| Crystal | Symmetry | Case | Method | Remark | Result |
|---|---|---|---|---|---|
| Ca3CdO4 | Pmmm, orthorhombic | - | PBEsol | - | energy at which optical absorption first reaches 10 per micrometre 3.761 eV; optical reflectance for 589 nm light 14.01 %; index of refraction at 589 nm 2.197; k (589 nm) 0.000; index of refraction at 193 nm 2.149; k (193 nm) 0.930 |
| C14H12F12I2N2 | P-1, triclinic | at 2 gigapascals | HISS | - | calculated smallest valence-to-conduction band gap at the same k-point 5.631 eV |
| Li3AsSe4 | P-43m, cubic | - | PBEsol | - | lowest zone-center optical phonon frequency (negative if imaginary) 57.68 1/cm |
| YCuO3 | R-3c | - | SevenNet-0 (machine-learned potential) | - | lowest zone-center optical phonon frequency (negative if imaginary) -96.41 1/cm |
| Cd6STe5 | P3m1 | - | HSE06 | - | calculated bandgap 1.2 eV |
| MnZnCr3AlSe8 | R3m, rhombohedral | - | PBEsol | - | heat of formation -0.6 eV/atom |
| NiPt | Amm2 | +1% uniaxial strain along [001] | r2SCAN | - | a 4.308 angstrom; lattice constant b 7.928 angstrom; unit-cell edge length c 4.686 angstrom; ρ_calc 15.80 g cm⁻³; ⟨d_NN⟩ 2.577 angstrom; shortest Pt nearest-neighbour distance 2.559 angstrom |
| Mn2Co3Si | P63/mmc, hexagonal | - | r2SCAN | - | average DOS within approximately ±0.4 eV of the Fermi level 0.677 states/eV per atom; spin polarisation of the electronic states near the Fermi level -50.63 %; polycrystalline shear modulus in the Voigt-Reuss-Hill approximation 83.39 GPa; Hill Young's modulus E_H 213.7 GPa; c11 300.3 GPa; c12 114.1 GPa |
| ZnAl4As4Se | R3m, rhombohedral | - | PBEsol | - | calculated smallest valence-to-conduction band gap at the same k-point 1.485 eV |
| Mg3Cd2ZnTe6 | P-4m2, tetragonal | +0.5% uniaxial deformation along [001] | HSE06 | - | calculated smallest valence-to-conduction band gap at the same k-point 2.326 eV; strain energy 0.053 meV per atom; uniaxial stress σ (positive in tension) 0.130 GPa |
| WGe2 | P6222, hexagonal | - | r2SCAN | - | bulk elastic modulus 188 GPa |
| NbCo5 | Cmmm, orthorhombic | magnetic ordering: ferromagnetic | MS-PBEl | - | average DOS within approximately ±0.4 eV of the Fermi level 0.693 states/eV per atom; spin polarisation of the electronic states near the Fermi level -44.73 %; largest atomic spin magnetic moment 1.623 μ_B |
| AlBPSb | Pm, monoclinic | biaxially strained by -3% in the (001) plane | r2SCAN | - | longest B–X distance (X = first-shell neighbor) 2.294 angstrom; out-of-plane strain normal to (001) 2.251 % |
| Fe3GaN | Cmcm, orthorhombic | biaxially strained by +0.5% in the (001) plane | HSE06 | - | average DOS within approximately ±0.2 eV of the Fermi level 0.226 states/eV per atom; spin polarisation of the electronic states near the Fermi level -16.04 %; largest atomic spin magnetic moment 3.239 μ_B |
| Cr5Ir | P4/mmm, tetragonal | biaxially strained by -1% in the (100) plane | PBEsol | doubtful | average DOS within approximately ±0.2 eV of the Fermi level 1.019 states/eV per atom; spin polarisation of the electronic states near the Fermi level 3.70 %; largest atomic spin magnetic moment 0.292 μ_B; strain energy 4.322 meV per atom |
| AuAg2SnBi | P3m1 | - | WC | - | heat of formation 0.1 eV/atom |